With WC, we obtain for a neutral aluminum vacancy (V_Al) (site 3 of 6) in Al₃AsSb₂ in P3m1 (48-atom host supercell) (remark: doubtful: the moment doesn't fit the electron count, so bands are partly filled on this k-mesh) a total magnetic moment per cell of 0.691 μB and a largest local magnetic moment (spin contribution) of 0.273 μB. With PBEsol, we obtain for selenium-site arsenic (As_Se) (next to 1 Hg and 3 Mg) in ordered Mg₀.₅Hg₀.₅Se in R3m (doped with 25% arsenic) (remark: doubtful) a total magnetic moment per cell of 0.030 μB and a largest local magnetic moment (spin contribution) of 0.012 μB. With PBEsol, we obtain for oxygen-site nitrogen (N_O) in alpha-AgGaO₂ (1 out of 14) (remark: doubtful: the moment doesn't fit the electron count, so bands are partly filled on this k-mesh) a total magnetic moment per cell of 0.775 μB and a largest local magnetic moment (spin contribution) of 0.112 μB. Calculations on Ga substituting for C in CsCNS in Pnma (1 in 8) with PBE yield a total magnetic moment per cell of 1 μB and a largest local magnetic moment (spin contribution) of 0.544 μB. With LAK, we obtain for a neutral zinc vacancy (V_Zn) (site 1 of 2) in ordered Mg₀.₂Zn₀.₈O in Imm2 (30-atom host supercell) a total magnetic moment per cell of 2 μB and a largest local magnetic moment (spin contribution) of 0.296 μB. Calculations on a neutral sodium vacancy (V_Na) (site 1 of 2) in Na₂BiNbO₆ in R3 (30-atom host supercell) with PBE (remark: doubtful: the moment doesn't fit the electron count, so bands are partly filled on this k-mesh) yield a total magnetic moment per cell of 0.824 μB and a largest local magnetic moment (spin contribution) of 0.097 μB. Calculations on tin-site iron (Fe_Sn) in a sheet of SnSb₂Te₄ (1 out of 4) with r²SCAN+rVV10 yield a total magnetic moment per cell of 4 μB and a largest local magnetic moment (spin contribution) of 3.290 μB. Calculations on a neutral Cd vacancy (site 3 of 6) in Cd2SSe in P3m1 (36-atom cell) with PBEsol (remark: doubtful: the moment doesn't fit the electron count, so bands are partly filled on this k-mesh) yield a total magnetic moment per cell of 0.645 μB and a largest local magnetic moment (spin contribution) of 0.089 μB. With PBE, we obtain for a neutral Cs vacancy in vacancy-ordered double perovskite Cs2SnCl6 in Fm-3m (36-atom cell) (remark: doubtful) a total magnetic moment per cell of 0.996 μB. With PBE, we obtain for Pb substituting for In in ScInAl2N4 in I-4 (1 in 4) (remark: doubtful) a total magnetic moment per cell of 0.371 μB and a largest local magnetic moment (spin contribution) of 0.055 μB. Calculations on In substituting for Pb in La2PbSnO6 in R-3 (1 in 4) with vdW-DF-cx yield a total magnetic moment per cell of 1 μB and a largest local magnetic moment (spin contribution) of 0.356 μB. With PBE+D3(BJ), we obtain for cadmium-site indium (In_Cd) in CdSnF₆ in R3̄ (1 out of 4) (remark: doubtful) a total magnetic moment per cell of 0.013 μB and a largest local magnetic moment (spin contribution) of 0.001 μB.